| Compound | Space group | Method | Result |
|---|---|---|---|
| tetragonal Ti₄RuAg | P4/mmm | DFT (r2SCAN) | imaginary dielectric function ε2 (interband only) at 0.5 eV 61; imaginary dielectric function ε2 (interband only) at 0.75 eV 43; imaginary dielectric function ε2 (interband only) at 1 eV 25; imaginary dielectric function ε2 (interband only) at 1.25 eV 33; imaginary dielectric function ε2 (interband only) at 1.5 eV 36; imaginary dielectric function ε2 (interband only) at 2 eV 32 |
| orthorhombic SnBi₃ | Pmm2 | r2SCAN+rVV10 | imaginary dielectric function ε2 (interband only) at 3 eV 5.8; imaginary dielectric function ε2 (interband only) at 5 eV 2.5 |
| hexagonal caesium graphite | P6/mmm | DFT (r2SCAN) | imaginary dielectric function ε2 (interband only) at 3 eV 0.66; imaginary dielectric function ε2 (interband only) at 5 eV 2.0 |
| monoclinic Li₆Tl₃In | P2₁/m | DFT (r2SCAN) | imaginary dielectric function ε2 (interband only) at 3 eV 3.6; imaginary dielectric function ε2 (interband only) at 5 eV 2.8 |
| Mg2Ga5 | I4/mmm | DFT (r2SCAN) | imaginary dielectric function ε2 (interband only) at 0.5 eV 44; imaginary dielectric function ε2 (interband only) at 0.75 eV 36; imaginary dielectric function ε2 (interband only) at 1 eV 56; imaginary dielectric function ε2 (interband only) at 1.25 eV 48; imaginary dielectric function ε2 (interband only) at 1.5 eV 35; imaginary dielectric function ε2 (interband only) at 2 eV 49 |
| orthorhombic TiCu₃Au₄ | Pmma | DFT (r2SCAN) | imaginary dielectric function ε2 (interband only) at 0.5 eV 80; imaginary dielectric function ε2 (interband only) at 0.75 eV 62; imaginary dielectric function ε2 (interband only) at 1 eV 43; imaginary dielectric function ε2 (interband only) at 1.25 eV 35; imaginary dielectric function ε2 (interband only) at 1.5 eV 26; imaginary dielectric function ε2 (interband only) at 2 eV 25 |
| monoclinic CuZnSe₂ | Cm | DFT (r2SCAN) | imaginary dielectric function ε2 (interband only) at 3 eV 0.81; imaginary dielectric function ε2 (interband only) at 5 eV 4.6 |
| orthorhombic Y₄Bi₃As | Cmmm | r2SCAN+rVV10 | imaginary dielectric function ε2 (interband only) at 0.5 eV 6.5; imaginary dielectric function ε2 (interband only) at 0.75 eV 1.9; imaginary dielectric function ε2 (interband only) at 1 eV 9.5; imaginary dielectric function ε2 (interband only) at 1.25 eV 15; imaginary dielectric function ε2 (interband only) at 1.5 eV 13; imaginary dielectric function ε2 (interband only) at 2 eV 12 |
| tetragonal CuIn₈ | I4/mmm | DFT (r2SCAN) | imaginary dielectric function ε2 (interband only) at 3 eV 5.0; imaginary dielectric function ε2 (interband only) at 5 eV 1.2 |
| cubic tantalum(II) oxide | Pm3̄m | DFT (r2SCAN) | imaginary dielectric function ε2 (interband only) at 3 eV 11; imaginary dielectric function ε2 (interband only) at 5 eV 4.9 |
| cubic LaCu₃O₄ | Pm3̄n | r2SCAN+U | imaginary dielectric function ε2 (interband only) at 0.5 eV 16; imaginary dielectric function ε2 (interband only) at 0.75 eV 3.8; imaginary dielectric function ε2 (interband only) at 1 eV 2.2; imaginary dielectric function ε2 (interband only) at 1.25 eV 0.55; imaginary dielectric function ε2 (interband only) at 1.5 eV 0.17; imaginary dielectric function ε2 (interband only) at 2 eV 0.20 |
| tetragonal Zr₂MoGa₂ | P4/mbm | DFT (r2SCAN) | imaginary dielectric function ε2 (interband only) at 0.5 eV 40; imaginary dielectric function ε2 (interband only) at 0.75 eV 33; imaginary dielectric function ε2 (interband only) at 1 eV 23; imaginary dielectric function ε2 (interband only) at 1.25 eV 25; imaginary dielectric function ε2 (interband only) at 1.5 eV 15; imaginary dielectric function ε2 (interband only) at 2 eV 18 |